{"compound": "a-InGaZnO4 (low density, 5.53 g/cc)", "system": "O atom (bonded to 1 In, 1 Ga and 1 Zn; 3.97 Å from the defect) at interstitial H (charge -1; as a hydroxyl; nearest metals Ga at 2.3 Å, Zn at 2.6 Å, In at 2.8 Å, In at 2.8 Å and Zn at 2.9 Å)", "method": "r²SCAN", "remark": "not checked against measurements; a learned potential made the glass; it may ionize in a larger cell; metals trap two of the electrons, and in HSE06 such forms are almost never as stable as charge +1; includes a lasting rearrangement of the glass; without the cell's charged background, about 0.2 eV higher per unit of positive charge; with the core hole its sign may differ", "initial-state contribution to the O 1s binding energy shift from the average over O atoms in the defect-free film [eV]": -0.46, "O 1s binding energy shift in the initial-state approximation, relative to the same atom without the defect [eV]": 0.02}
{"compound": "bare C54-phase TiSi2(001)", "system": "surface Si atom (bonded to 3 Si and 4 Ti, and to O of the adsorbate; level with the adsorbate-free surface's top heavy atom) beside intact adsorbed HCOOH, at a coverage of 0.64/nm²", "method": "RPBE ΔSCF on r²SCAN+rVV10 geometries", "remark": "its lab check passed, but had no case like this; the thin slab distorts; the surface is metastable, as it has a lower form", "Si 2p3/2 binding energy (referenced to the Fermi level, calibrated to one measured line) [eV]": 99.85, "Si 2p3/2 binding energy shift relative to the substrate peak [eV]": 0.77}
{"compound": "clean molybdenum (110) surface", "system": "reaction Mo(cht)(CO)3 → Mo(cht)(CO)2* + CO* (Mo(cht)(CO)3 = tricarbonyl(cycloheptatriene)molybdenum) at a full inhibitor layer of trimethoxy(propyl)silane (bound by Si(nPr)(OMe)3 → SiC5H13O2* + CH2O* + ½ H2; 2.0 per nm²), less one molecule per cell,, 1.54 nm² periodic slab, gas held at 10 Pa", "method": "transition-state theory on r²SCAN+rVV10", "remark": "not checked against measurements; a spectator ligand has slipped on or left its metal; a structure isn't fully relaxed; an unconfirmed saddle; the inhibitors move aside, over an unknown barrier; with estimated vibrations", "log10(net TOF / s⁻¹) at 150 °C, without competing reactions": 4.2, "log10(net TOF / s⁻¹) at 250 °C, without competing reactions": 4.1, "log10(net TOF / s⁻¹) at 350 °C, without competing reactions": 4.1}
{"compound": "amorphous 2:1:3 indium-gallium-zinc oxide", "system": "In atom (bonded to 5 O; to 6 O without the defect; 2.55 Å from the defect) at an O vacancy holding one H (charge +1; as H on metal; the missing O was bonded to 1 In, 1 Ga and 2 Zn; nearest metals Ga at 1.8 Å, Zn at 2.0 Å, Zn at 2.4 Å, In at 2.6 Å and Zn at 3.5 Å)", "method": "LAK on r²SCAN geometries", "remark": "such values missed their lab check, which had only other elements; a learned potential made the glass", "C_Q (e²qQ/h) of ¹¹⁵In [MHz]": 243}
{"compound": "low quartz (silica)", "system": "substitutional silver impurity at the silicon site, charge 0, spin 1/2, about C2 symmetry, nucleus: Si with 4 O at 1.60 to 1.62 Å, 3.6 Å from the atom with the most spin, mean of 2 alike", "method": "PBEsol on HSE06 geometries", "remark": "HSE06, which gave the structure, may spread the hole too far", "net spin within the atom's Voronoi cell [electrons]": 0.002}
{"compound": "amorphous SiBCN with 8% H (modelled as Si28B24N54C8H10)", "system": "reaction B-C + HF → B-F + H-C of one molecule with one B-C bond, at one 1.57 Å bond picked as typical, with the attacked B bonded to 2 N and 1 C, and the leaving C to 2 B and 2 Si at angles of 108°, 113° and 114° to the bond", "method": "PBE0-D3(BJ) on r²SCAN+rVV10 geometries", "remark": "the glass is a bond-switching model; this glass's gap and easiest reactions may be those of defects; the molecule splits at another bond first", "theoretical HOMO–LUMO gap of the product cell at Γ [eV]": 4.34}
{"compound": "SiI4* → SiI3* + I* on Si-terminated TiSi(210) (b < c < a)", "method": "optB88-vdW//rev-vdW-DF2", "remark": "not checked against measurements; an adsorbate has partly split", "ΔrE for separately adsorbed species [eV]": -0.32}
{"compound": "single Ag adatom on a WSe2 monolayer", "method": "rev-vdW-DF2", "remark": "the same calculation in r2SCAN+rVV10 missed its lab check on barriers", "lowest-barrier direction's hop activation energy [eV]": 0.058}
{"compound": "clean ruthenium (0001) surface", "system": "reaction benzotriazole → C6H4N3* + H* (by C-H scission), 1.01 nm² periodic slab, gas held at 10 Pa", "method": "transition-state theory on rev-vdW-DF2//r²SCAN+rVV10", "remark": "this method missed its lab check on sticking probabilities; assumes that the H is carried off; with estimated vibrations", "log10(net TOF / s⁻¹) at 150 °C, without competing reactions": 3.2, "log10(net TOF / s⁻¹) at 250 °C, without competing reactions": 4.3, "log10(net TOF / s⁻¹) at 350 °C, without competing reactions": 4.3, "log10(net TOF / s⁻¹) at 450 °C, without competing reactions": 4.3}
{"compound": "wurtzite-type Al0.67Sc0.33N containing Hf at 18.8% of cation sites and charge-balancing cation vacancies at 6.25% of cation sites", "system": "stress-free, Al20Sc16Hf9N48 SQS supercell, one configuration", "method": "r²SCAN+rVV10", "remark": "this method missed its lab check", "electromechanical coupling factor kt² [%]": 43.2}
{"compound": "AlCpI adsorbed on Al-terminated Al3Ta(110)", "method": "rev-vdW-DF2", "total net Bader charge summed over the adsorbate atoms [e]": -0.48, "work-function difference between the surface with and without the adsorbate, one adsorbate per 1.4 nm² [eV]": -0.25, "maximum harmonic vibrational wavenumber of the adsorbate [1/cm]": 3133}
{"compound": "bixbyite In2O3", "space_group": "Ia-3", "system": "C on O's site, charge +4, atom: In with 4 O at 2.06 to 2.18 Å and 1 C at 2.28 Å, 2.3 Å from the defect", "method": "r²SCAN", "remark": "metastable, as the same atoms form a lower defect", "net Bader charge on In in the ground state [e]": 1.81, "defect-induced change in the Bader charge on indium [e]": -0.13}
{"compound": "amorphous HfO2 between Ti3AlC(001) electrodes", "system": "O atom (bonded to 1 Al at 1.84 Å, 1 Hf at 1.95 Å and 1 Ti at 2.07 Å; 1.3 Å outside the electrode's outer plane) in a stack", "method": "PBEsol ΔSCF on r²SCAN geometries", "remark": "atoms' shifts narrowly missed their lab check; one small model of the interface; the stack's own moments are left out; the oxide's binding energies are probably too high", "O 1s binding energy relative to the Fermi level, calibrated to one measured line [eV]": 530.92}
{"compound": "dissociative electron attachment to gas-phase SiHFI2 yielding SiHFI⁻ + I", "method": "B2GP-PLYP-D3(BJ)//ωB97X-D3(BJ)", "remark": "not checked against measurements", "Eth (thermochemical, 0 K) [eV]": 0.86}
{"compound": "CH3O(ads) on NiSi(111), mixed Ni–Si termination", "system": "in-plane cell area 1.16 nm²", "method": "r²SCAN+rVV10//rev-vdW-DF2", "remark": "not checked against measurements; the surface itself rearranges", "E_f/adsorbate (mean) at 8.6 per nm², gas references CH4, H2O and H2 [eV]": 0.15}
{"compound": "rupture of the silicon–carbon bond of the low-k organosilicate model compound SiF3-CH3 by the NH2O⁻ anion in an aqueous medium", "system": "explicit solvation by 3 further H2O, 1 mol dm⁻³ etchant, by an associative mechanism", "method": "LC-ωPBE-D3(BJ)/SMD//B3LYP-D4", "remark": "this method missed its lab check", "Gibbs energy of activation at 25 °C taken as the largest increase from the reactants or any preceding minimum [kJ mol⁻¹]": 126.9, "log10 of the Eyring rate constant per bond (s⁻¹) at 25 °C and 1 M etchant": -9.4}
{"compound": "one F atom replacing one O atom in amorphous In-Ga-Zn oxide (In:Ga:Zn atomic ratio 5:1:3)", "system": "oxygen site, original nearest neighbors: Zn 2.10 Å, In 2.10 Å, In 2.12 Å, In 2.33 Å", "method": "r²SCAN", "remark": "a learned potential made the glass; not checked against measurements; one site in one model; in a larger cell the conduction band may take its electrons; the ion has left its site, so it's more like an interstitial near a neutral vacancy", "transition level ε(1+/1−) measured down from the CBM [eV]": -1.01}
{"compound": "a-In-Ga-O (cation ratio In:Ga = 3:1)", "system": "O atom (bonded to 2 In and 1 Ga at 1.78 to 2.11 Å), defect-free quenched configuration #4", "method": "LAK on r²SCAN geometries", "remark": "such values missed their lab check; a learned potential made the glass", "¹⁷O quadrupole coupling C_Q (eQV_zz/h) [MHz]": 4.52}
{"compound": "one Ir atom on free-standing monolayer 1H-NbS2 with one S vacancy in the upper face", "method": "r²SCAN+rVV10 on rev-vdW-DF2 geometries", "remark": "this method missed its lab check; noisy, as this method makes the sheet falsely magnetic", "E_ads at the most favorable site, referenced to the isolated atom, positive for binding [eV]": 6.39, "saddle-point energy for permeation relative to the free atom [eV]": -4.37, "most favourable site energy, adatom on the perfect sheet taken as zero [eV]": -1.11, "energy change from an adatom on the pristine sheet to the transition state for crossing the sheet [eV]": 0.90}
{"compound": "the aqueous cleavage of the Si-O bond of Si(OSi(OH)3)2F-OSi(OH)3 (a cluster model of SiO2) by HF", "system": "3 further explicit waters, etchant at 1 mol/L, associative path", "method": "B3LYP-D4/C-PCM", "remark": "this method missed its lab check", "G(top) − G(bottom) at 25 °C for the two points that set the ωB97M-V barrier [kJ mol⁻¹]": 42.8}
{"compound": "fluorinated α-phase Al2O3(0001) with 10.2 F per square nanometre", "system": "reaction Al(OCH3)* + F* + Si(CH3)3(OCH3)(g) → Al(OCH3)2* + SiF(CH3)3(g) at a top Al atom (originally bonded to 3 F and 3 O), on a reconstructed surface, cell area 1.37 nm²", "method": "r²SCAN+rVV10", "remark": "not checked against measurements; the starting site has a lower form; the surface has many rebuilt forms, and lower ones may exist", "reaction energy for uptake of the ligand [eV]": -0.68}
{"compound": "the gas-phase dissociative electron attachment e⁻ + N2H → N2 + H⁻", "system": "parent molecule: diazenyl radical", "method": "CCSD(T)//ωB97X-D3(BJ)", "remark": "not checked against measurements; the neutral has a lower form", "Eth (thermochemical, 0 K) [eV]": -1.12}
{"compound": "adsorbed IrO3 on Ir(111)", "method": "rev-vdW-DF2", "remark": "this method missed its lab check", "binding energy to the surface (negative if bound) [eV]": -3.17, "formation energy with Ir(s), H2O(g) and H2(g) as reference states [eV]": 3.44}
{"compound": "the first transition state in the aqueous oxidation of the Si-H bond of Si(GeH3)(SiH3)(OH)-H (a cluster model of SiGe) by H2O2", "system": "3 further explicit waters, etchant at 1 mol/L, multistep oxidation; at this point: Si-O forms and H transfer", "method": "B3LYP-D4/C-PCM", "internuclear distance of the scissile Si–H bond to the leaving group [angstrom]": 1.541, "magnitude of the imaginary vibrational frequency [1/cm]": 421, "bond-forming Si–O distance [angstrom]": 1.995, "bond angle between the attacking and departing groups [°]": 175}